Simulation summary

CuMg4O5(60-1) surface in C2/m, No. 12, terminated by CuMg4O5 over CuMg4O5, from the bulk band edges
functional: HSE06 hybrid DFT
ionization potential: 5.37 eV

Na3AlH6(10-1) surface in P21/c, No. 14, terminated by H over H, from the bulk band edges
functional: HSE06 hybrid DFT
ionization potential: 5.41 eV

ScVO4(010) surface in Cmcm, No. 63, terminated by a half layer of Sc over 2 O, from the bulk band edges
functional: HSE06 hybrid DFT
ionization potential: 9.68 eV

AlCr3VS8(11-20) surface in R3m, No. 160, terminated by a half layer of Cr2S4 over AlCrVS4, from the bulk band edges
functional: HSE06 hybrid DFT
ionization potential: 6.52 eV

orthorhombic SrPbO3 in Pnma, (010) surface, ending in half a plane of O over Pb, from the bulk band edges
functional: HSE06 hybrid DFT
ionization potential: 6.10 eV

ordered Cd0.5Zn0.5Se(010) surface in Pmn21, No. 31, terminated by CdSe over CdSe, from the bulk band edges
functional: HSE06 hybrid DFT
ionization potential: 6.13 eV

monoclinic double perovskite Sr2InNbO6(010) surface, terminated by O over O and Sr, from the bulk band edges
functional: r2SCAN meta-GGA
ionization potential: 6.84 eV

Sc2Zr2O7(110) surface in C2/m, No. 12, terminated by O over O and Sc, from the bulk band edges
functional: HSE06 hybrid DFT
ionization potential: 8.49 eV

SrB4O7(110) surface in Pmn21, No. 31, terminated by SrO over O, from the bulk band edges
functional: HSE06 hybrid DFT
ionization potential: 7.43 eV

InAlVF6(0001) surface in P312, No. 149, terminated by a half layer of In over 3 F, from the bulk band edges
functional: r2SCAN+U
ionization potential: 4.25 eV

TlGdTe2(10-14) surface in R-3m, No. 166, terminated by Te over TlGd, from the bulk band edges
functional: r2SCAN+rVV10
ionization potential: 4.07 eV

Sr2Ga2S5(100) surface in Pbca, No. 61, terminated by a half layer of Sr2S2 over S, from the bulk band edges
functional: r2SCAN meta-GGA
ionization potential: 5.30 eV

Eu3As2S8(01-12) surface in R-3c, No. 167, terminated by 2 S over Eu, from the bulk band edges
functional: HSE06 hybrid DFT
ionization potential: 5.07 eV

K3BS3(001) surface in P21/c, No. 14, terminated by K over KS, from the bulk band edges
functional: r2SCAN+rVV10
ionization potential: 4.06 eV

InAsS3 in Pnma, (103) surface, ending in S over As, S, 2 S, InS2 and As, from the bulk band edges
functional: r2SCAN+rVV10
ionization potential: 6.00 eV

GaVO3(10-10) surface in P63/mmc, No. 194, terminated by GaO2 over V2O2, from the bulk band edges
functional: r2SCAN+U
ionization potential: 4.85 eV